First-principles data

Calculations on Ba2SrCl6 (space group P-62m) with DFT (LDA) (remark: doubtful: it includes the strain energy of another functional's geometry) yield a ΔH_mix relative to BaCl2 (P-62m) and SrCl2 (P-62m) of -7.687 meV atom⁻¹.